Calculated properties

crystal  system  theory  remark  harm. freq. [cm^-1]  Morse estimate of the anharmonic vibrational wave number [cm^-1]  harmonic frequency of the deuterated isotopologue (D replacing H) [cm^-1]
hydroxylated (101) face of α-cristobalite SiO$_{2}$ with 4.9 OH nm⁻² present as single silanols  band of the O-H stretch of OH bonded to Hf and Si (one mode per cell) at the reacting site after the step Hf-O-H* + GaMe3 → Hf-O-GaMe2* + CH4 (earlier: HfCl4 binds at O-H and loses Cl as HCl, then H2O replaces the grafted group's Cl with OH, releasing HCl (three times)), lateral cell size 1.6 nm²  r²SCAN+rVV10  such values missed their lab check in r2SCAN+rVV10; the product may have lower forms  3647  3453  2655